formula, symmetry, case, theory, remark, substitutional energy [eV]
GeSSe3Sn, "P3m1, #156", "bismuth dopant on a selenium site (site 3 of 3), 1 in every 12 substituted", PET-OMat-S+D3(BJ) (machine-learned potential), -, 0.18
As2BeSn, "R3m, #160", "antimony dopant on a tin site, 1 in every 7 substituted", PET-MAD-S 1.6 (machine-learned potential), -, 0.95
MoSeTe3W, "P3m1, #156", "iodine dopant on a tellurium site (site 2 of 3), 1 in every 12 substituted", PET-OMAD-S (machine-learned potential), doubtful: it includes the strain energy of another functional's geometry, 0.71
HfSTe, -, "bismuth dopant on a tellurium site in a sheet, 1 in every 12 substituted", PET-MAD-S 1.6 (machine-learned potential), -, 1.85
diopside (calcium magnesium disilicate), "C2/c, #15", "zinc dopant on a magnesium site, 1 in every 4 substituted", PBEsol, -, 3.21
ScCu2N2Cl, P-6m2, "Zr substituting for Sc, 1 in 4", PBEsol, -, -0.56
β-trisilicon tetranitride, "P63/m, #176", "selenium dopant on a nitrogen site (site 2 of 2), 1 in every 16 substituted", LDA, doubtful: it includes the strain energy of another functional's geometry, 6.91
MoS4Ta, "P-6m2, #187", "niobium dopant on a molybdenum site, doped at 1 in 4, biaxially strained by -1.2% in the (0001) plane", PBE, doubtful: it includes the strain energy of another functional's geometry, -0.38
PtSe4Ti, "P-3m1, #164", "antimony dopant on a titanium site, 1 in every 4 substituted", PBE+D3(BJ), -, 2.67
alpha-tungstia, "P4/nmm, #129", "niobium dopant on a tungsten site, doped at 1 in 8, biaxially strained by -1% in the (001) plane", PBEsol, -, 0.18
HgInPt, "P3m1, #156", "cadmium dopant on an indium site (site 3 of 3), 1 in every 12 substituted", PET-MAD-S 1.6 (machine-learned potential), -, 0.41
PTi2, "P31m, #157", "selenium dopant on a phosphorus site (site 2 of 2), 1 in every 9 substituted", PBEsol, -, 0.88
YB6 (yttrium hexaboride), "Pm-3m, #221", "hafnium dopant on an yttrium site, 1 in every 8 substituted", r²SCAN+rVV10, doubtful: it includes the strain energy of another functional's geometry, 3.90
ordered Ga0.75Al0.25P, "Amm2, #38", "indium dopant on a gallium site (site 2 of 2), 1 in every 12 substituted", PBE, -, 0.54
epsilon-HfH2, I4/mmm, "W substituting for Hf, 1 in 16", LDA, doubtful: it includes the strain energy of another functional's geometry, 2.78
SnTe2Zn, "R3m, #160", "mercury dopant on a zinc site, 1 in every 7 substituted", r²SCAN+D3(BJ), -, 0.72
ilmenite-type lithium metaniobate, "R-3, #148", "lead dopant on a lithium site, 1 in every 8 substituted", PBEsol, -, 4.07
ordered chalcopyrite zinc tin diphosphide, -, "bismuth dopant on a tin site, 1 in every 8 substituted", PBE, doubtful: it includes the strain energy of another functional's geometry, 1.31
AlInN3Sc, "P3m1, #156", "oxygen dopant on a nitrogen site (site 5 of 6), 1 in every 24 substituted", LDA, doubtful: it includes the strain energy of another functional's geometry, -2.54
CsO2 (caesium superoxide), "I4/mmm, #139", "nitrogen dopant on an oxygen site, doped at 1 in 16, biaxially strained by -2% in the (001) plane", BLYP, doubtful: it includes the strain energy of another functional's geometry, 1.28
MgIn2Se4 (magnesium indium selenide), "R-3m, #166", "gallium dopant on a magnesium site, 1 in every 4 substituted", LDA, doubtful: it includes the strain energy of another functional's geometry, 1.88
Si2N2O, Cmc21, "Ge substituting for Si, 1 in 12", PBE, doubtful, 2.84
CSi7, "Amm2, #38", "arsenic dopant on a carbon site, 1 in every 4 substituted", PET-OMat-S (machine-learned potential), -, -1.75
ordered Ge1.5Si1.5N4, "P-6, #174", "oxygen dopant on a nitrogen site (next to 3 Si), 1 in every 16 substituted", MACE-MPA-0 (machine-learned potential), -, -1.95